Simulation summary

crystal & symmetry & system & method & remark & result \\
\hline
amorphous Ga-Zn oxide (Ga:Zn = 5:1) & - & O atom (bonded to 2 Ga and 1 Zn; 3.11 Å from the defect) at interstitial H (charge -1; as H on metal; nearest metals Ga at 1.6 Å, Ga at 2.3 Å, Ga at 2.6 Å, Ga at 3.0 Å and Ga at 3.2 Å) & LAK on r2SCAN geometries & such values missed their lab check; a learned potential made the glass; usually not the lowest form at this charge & quadrupole coupling C_Q of ¹⁷O 3.93 MHz \\
Ti3SiC2 & P63/mmc & V migration by the vacancy mechanism, on Si's site, paired with a vacancy of Si & r2SCAN meta-GGA & this method missed its lab check; diffusion in real samples may be far faster & activation energy of diffusion with equilibrium vacancies (against bulk Si) 3.15 eV \\
amorphous phase of In-Ga-Zn-O with 1:1:2 cation stoichiometry & - & O atom (bonded to 1 In, 1 Ga and 1 Zn at 1.86 to 2.07 Å), defect-free, quenched sample 7 & HSE06 on r2SCAN geometries & such values missed their lab check; a learned potential made the glass & quadrupole coupling C_Q of ¹⁷O 3.38 MHz \\
TaC & Fm-3m & Br trapped at a vacancy of C, Br next to 6 Ta and 12 C & PBEsol on rescaled r2SCAN geometries & not checked against measurements; the small cell strains the interstitial, raising its energy & binding energy of interstitial Br to the vacancy (positive if they attract, without zero-point energy) 5.57 eV; binding energy of interstitial Br to the vacancy (positive if they attract, with zero-point energy from r2SCAN) 5.57 eV \\
freestanding (0001)-oriented α-Al2O3 (corundum structure, R-3c) film 7 cation layers thick & - & indexed on a 4.8 × 4.8 × 13.0 Å cell, 2×2 cell, bare, doped with 1 Ga for Al per 78 Å² cell, dopants in the second cation layer & LDA on r2SCAN+rVV10 geometries & the same calculation in r2SCAN+rVV10 missed its lab check & segregation energy from the film's middle (negative if favorable) 0.048 eV per Ga \\
SiHCl3 adsorbed on Ni-terminated δ-Ni2Si(100) (axes b < a < c) precovered with 5.7 Cl per nm² & - & 1.05 nm² cell & RPBE//rev-vdW-DF2 & the same calculation in rev-vdW-DF2 missed its lab check on clean surfaces & adsorption energy (negative if bound) 0.47 eV \\
baddeleyite (ZrO2) & - & Zr-site Ca complexed with Zr-site Ta, charge -2, spin 1/2, about C1 symmetry, nucleus: Ca with 7 O at 2.22 to 2.43 Å, part of the defect, 3.31 Å from the atom with the most spin & HSE06 hybrid DFT & the isotropic part lacks core polarization & isotropic ⁴³Ca hyperfine coupling a -0.39 MHz; axial ⁴³Ca hyperfine coupling b (A∥ = a + 2b) -0.14 MHz \\
amorphous phase of In-Ga-Zn-O with 5:1:6 cation stoichiometry & - & In atom (bonded to 6 O; 3.70 Å from the defect) at an O vacancy (charge 0; the missing O was bonded to 1 In, 1 Ga and 2 Zn; nearest metals Ga at 1.4 Å, Zn at 1.6 Å, Zn at 1.7 Å, In at 2.7 Å and Zn at 3.3 Å) & LAK on r2SCAN geometries & such values missed their lab check, which had only other elements; a learned potential made the glass & quadrupole coupling C_Q of ¹¹⁵In 247 MHz \\
a bilayer of boron phosphide on MoSSe (S-Mo-Se from the bottom) in AbA Ca stacking & - & sites lettered from the bottom, anions in capitals, strained to a common lattice & r2SCAN+rVV10 & not checked against measurements & energy relative to AbA Bc stacking 38.48 meV per unit cell; interlayer spacing between the facing atomic planes 3.731 Å; electrostatic potential step (vacuum above minus below) 867.3 mV; interlayer breathing mode of rigid layers 49.4 cm-1; electron transfer from the lower layer to the upper -4.91 ×10¹² cm⁻² \\
freestanding (-111)-oriented monoclinic Hf0.5Zr0.5O2 (P21/c) thin film with a thickness of 6 cation layers & - & Hf and Zr in alternate planes, bare, doped with 1 Ta for Hf and 1 N for O per 44 Å² cell, dopants in the second cation layer & r2SCAN on r2SCAN+rVV10 geometries & the same calculation in r2SCAN+rVV10 missed its lab check & segregation energy from the film's middle (negative if favorable) -0.184 eV per Ta \\
the reaction Ti(Cp)* → Ti* + (Cp)* on Si/Ti-terminated Ti5Si3(0001) & - & - & r2SCAN+rVV10//rev-vdW-DF2 & this method puts whole depositions too far uphill; run without spin, with rev-vdW-DF2's change with spin added; the program warned about an electronic state & reaction energy (each species adsorbed separately) 0.65 eV \\
C & Fd-3m & O on C's site, net spin 1 μB at charge +1 and 0 μB at charge 0 & HSE06 hybrid DFT & the spin is unsure; may be a broken-symmetry spin state; such energies were too low in their lab check & vertical emission energy if radiative (electron capture at charge +1) 2.30 eV; vertical photoionization energy (electron release from charge 0) 3.96 eV; vertical emission energy if radiative (hole capture at charge 0) 1.34 eV; vertical photoionization energy (hole release from charge +1) 3.00 eV \\
NH3 adsorbed on Mo(110) with an I precoverage of 6.2 nm⁻² & - & 1.12 nm² cell & RPBE//rev-vdW-DF2 & the same calculation in rev-vdW-DF2 missed its lab check on clean surfaces & adsorption energy (negative if bound) -0.20 eV; change in adsorption energy from the clean surface (positive if weaker) 0.47 eV \\
elementary step *PF3 → *PF2 + *F on the Ni/Si-terminated (010) facet of NiSi in the cell setting with b < a < c & - & - & harmonic transition-state theory on rev-vdW-DF2 & this method missed its lab check on barriers & log10 of the forward rate constant in s⁻¹ (200 °C) 7.8; log10 of the forward rate constant in s⁻¹ (300 °C) 8.7; log10 of the forward rate constant in s⁻¹ (400 °C) 9.2; log10 of the backward rate constant in s⁻¹ (300 °C, per site at unit coverages) -0.7; log10 of the reaction probability per collision from the gas (300 °C) -0.1 \\
aqueous F⁻ attack on cluster-modeled low-k organosilicate (Si(CH3)2(OH)-OSi(OH)3) with Si-O bond rupture & - & 3 further explicit waters, etchant at 1 mol/L, associative path & PBE0-D3(BJ)/SMD//B3LYP-D4 & this method missed its lab check; no saddle was found, so a constrained structure stands in for it; in ωB97M-V/SMD it lies below a neighboring minimum, so is no barrier from that side & Gibbs energy of the first transition state relative to the separated reactants (Si-F forms, 25 °C) 56.1 kJ/mol \\
low-density a-InGaZnO4 (ρ = 5.53 g/cm³) & - & O atom (neighbours Zn at 1.95 Å (which has 3 O), Zn at 1.95 Å (4 O), In at 2.08 Å (5 O); 3.38 Å from the defect) at an O vacancy (charge 0; the missing O was bonded to 1 In, 1 Ga and 2 Zn; nearest metals In at 1.9 Å, Zn at 2.0 Å, Zn at 2.2 Å, Ga at 2.3 Å and Zn at 3.6 Å), 1 eV broadening, energy scale calibrated to ZnO's measured peak & r2SCAN with a full core hole & such values missed their lab check; a learned potential made the glass & onset of the O K-edge absorption (where the cross-section reaches 0.25 Mb) 530.92 eV; centroid of the O K-edge absorption (over 528 to 548 eV) 538.17 eV; peak energy of the O K-edge absorption (1st of 3 peaks) 535.9 eV; peak energy of the O K-edge absorption (2nd of 3 peaks) 537.5 eV; peak energy of the O K-edge absorption (3rd of 3 peaks) 546.1 eV \\
a shorted capacitor of polar (Pca21) Hf0.5Zr0.5O2 (001) between W(110) electrodes & - & 8 cation planes thick, ordered alloy, bcc W strained to fit the film, abrupt single-domain model, polarization counted from cubic fluorite, with 1/2 O added for each outermost cation at its top interface, at the top electrode & PBEsol with a finer k-mesh on r2SCAN+rVV10 geometries & the same calculation in r2SCAN+rVV10 missed its lab check; includes any change in the interface's bonding & change in the electron barrier on polarization switching (pointing away from the electrode minus toward it) 0.10 eV \\
a 2-atom Re cluster on monolayer WS2 & - & lowest form found, unreacted with the surface & rev-vdW-DF2 & the same calculation in r2SCAN+rVV10 missed its lab check; rests on an intact structure that is metastable against reacting with the surface & energy per atom relative to the bulk metal 4.92 eV; binding energy per atom against free atoms (positive if bound) 3.16 eV \\
SiHI3(ads) on HfSi(210) (Si-term., b < c < a) & - & - & r2SCAN+rVV10//rev-vdW-DF2 & the same calculation in rev-vdW-DF2 missed its lab check; an adsorbate has partly split; some starts fell apart, so it may be short-lived & adsorption energy (negative if bound) -2.50 eV; formation energy (against HI(g), SiH4(g) and H2(g)) -4.61 eV \\
hydroxylated m-HfO2(001) slab with 7.6 bridge-bonded OH per nm² of surface & - & surface Hf atom (bonded to 6 O, and to F of the adsorbate; 1.1 Å below the adsorbate-free surface's top heavy atom) beside reacted MoF6 (split into F5MoO (with O from the slab, on Hf) and F (on Hf)), coverage 0.95 per nm² & r2SCAN on r2SCAN+rVV10 geometries & other products may be lower & Bader charge of Hf (ground state) 2.68 e; Bader charge of Hf (with the core hole, counting its charge) 2.85 e \\
C2H6 on an otherwise clean Ti(0001) surface & - & coverage 0.84 per nm², intact & r2SCAN+rVV10 & the slab's magnetism is unchecked; the slab's magnetism is probably much exaggerated; some Bader basins are ill defined & net Bader charge on the adsorbate -0.10 e \\
Y-substituted β-Ga2O3 (C2/m, Y on Ga sites, Y/(Y+Ga) = 8.33 at.%, 3.2×10²¹ cm⁻³) & - & periodic array of neutral dopants, site beside 6 O, at the undoped r2SCAN lattice, no spin-orbit coupling & TASK on r2SCAN geometries & not checked against measurements & band velocity relative to the undoped band's (corrected for the array's band folding, conduction band, at the level that one electron per dopant would reach) 0.99; spectral weight kept by the unfolded band (conduction band, at the level that one electron per dopant would reach) 87 %; share of the band on Y (conduction band, at the level that one electron per dopant would reach) 1.9 %; share of the band on the replaced atom before doping (conduction band, at the level that one electron per dopant would reach) 4.1 % \\
O-vacancy defect near the interface between HfO2 and GaN(0001) & - & 3.9 Å into the amorphous HfO2 from interface 2, the N face, (000-1), of GaN against HfO2, at a site bonded to 4 Hf & HISS & one site in one model; one charge is only metastable; the glass itself may hold the carrier; the defect moves or rebonds away from this site; a lower structure may be missing; the same calculation in HSE06 missed its lab check & transition level above valence band of GaN (+2/+1) 4.79 eV \\
quartz (SiO2) & P3221 & Si-site Tc, net spin 3 μB at charge -2 and 4 μB at charge -3, in a metastable form at charge -2 & HISS & an unsure charge correction; such values missed their lab check & relaxation energy (charge -2, from the geometry of charge -3) 1.52 eV; Huang Rhys factor (charge -2, from the geometry of charge -3) 50; effective phonon energy (charge -2, along the -2/-3 configuration coordinate) 25 meV; relaxation energy (charge -3, from the geometry of charge -2) 1.52 eV; Huang Rhys factor (charge -3, from the geometry of charge -2) 52; effective phonon energy (charge -3, along the -2/-3 configuration coordinate) 24 meV \\
AlH(N(CH3)2)2 on the Al/Ru-terminated RuAl(110) surface & - & - & r2SCAN+rVV10//rev-vdW-DF2 & the same calculation in rev-vdW-DF2 missed its lab check; the slab's lower magnetic state isn't used & adsorption energy (negative if bound) -3.92 eV; formation energy (against Al(s), CH4(g), NH3(g) and H2(g)) 0.30 eV \\
AlN (aluminum nitride) & - & Al-site Zn complexed with a vacancy on the Al sublattice, in its lowest form at each charge & DD-r2SCAN & the spin is unsure; not checked against measurements & relaxation volume (charge -1, Fermi level at the valence band top) 8.2 Å³; relaxation volume (charge -1, Fermi level at the conduction band bottom) 1.2 Å³; slope of the formation energy with tensile biaxial strain in the (001) plane (charge -1, Fermi level at the valence band top) -269 meV/%; slope of the formation energy with tensile strain under uniaxial stress along [100] (charge -1, Fermi level at the valence band top, minimum over orientations) -101 meV/%; slope of the formation energy with tensile strain under uniaxial stress along [100] (charge -1, Fermi level at the valence band top, maximum over orientations) -93 meV/% \\
bare wurtzite ZnO(10-10) & - & ordered monolayer of the carboxylic acid C7H5F9O2 (R-COOH → RCOO* + H*, R = 1H,1H,2H,2H-perfluorohexyl, H* on a surface anion), 2.39 molecules per nm², 2 per cell & r2SCAN+rVV10 on rev-vdW-DF2 geometries & this kind of calculation missed its lab check; such changes were mostly too negative & change in work function on coating (the step in the vacuum level, with no band bending) 0.38 eV \\
amorphous HfO2 on amorphous InGaZnO4 & - & Hf atom (bonded to 6 O at 2.01 to 2.23 Å; 2.3 Å from the defect's centre; 0.4 Å into the amorphous HfO2 from the interface) at an O vacancy (charge 0; 0.9 Å into the amorphous InGaZnO4 from the interface) in a stack & PBEsol ΔSCF on HSE06 geometries & atoms' shifts narrowly missed their lab check; one small model of the interface; the frozen core made Hf's shifts 21% too large in test molecules & core-level Hf 4f binding-energy shift (relative to the same atom without the defect) -0.18 eV; initial-state part of the Hf 4f shift (relative to the same atom without the defect) -0.03 eV; final-state (screening) part of the Hf 4f shift (relative to the same atom without the defect) -0.15 eV \\
bare rutile TiO2(110) & - & ordered monolayer of the thiol C7H8S (R-SH → RS* + H*, R = benzyl, H* on a surface anion) & r2SCAN+rVV10 on rev-vdW-DF2 geometries & not checked against measurements; sensitive to the slab's thickness; a small difference, which magnifies errors; at one density or more, not every molecule is bonded to the surface; at one density or more, protons moved, so the layer isn't quite the equation's product & reaction energy per added molecule (on going from 3.49 to 5.23 per nm², negative if favourable) -0.4 eV \\
pristine Ag(111) surface & - & reaction H2O → OH* + H* (dissociative adsorption), 1.15 nm² cell & RPBE//r2SCAN+rVV10 & not checked against measurements & adsorption energy before reaction (negative if bound) 0.05 eV; reaction energy (from the separated reactants to the product) 1.65 eV; reaction energy (from the separated reactants to the product, at the best site found) 1.27 eV \\
Nb2N & P-31m & Ta migration by the vacancy mechanism, on Nb's site, paired with a vacancy of Nb, rich limits set by the pure elements or spontaneous vacancies, ignoring other compounds & optB86b-vdW on r2SCAN geometries & the same calculation in r2SCAN missed its lab check; diffusion in real samples may be far faster & activation energy of diffusion with equilibrium vacancies (Nb-rich) 6.45 eV; activation energy of diffusion with equilibrium vacancies (N-rich) 4.87 eV \\
clean TiC(100) surface & - & ordered monolayer of the phosphonic acid C6H7O3P (R-PO(OH)2 → RPO3H* + ½ H2, R = phenyl), 3.57 molecules per nm², 1 per cell & optB88-vdW on rev-vdW-DF2 geometries & this kind of calculation missed its lab check; such changes were mostly too negative; noisy by about 0.05 eV & change in work function on coating -0.44 eV \\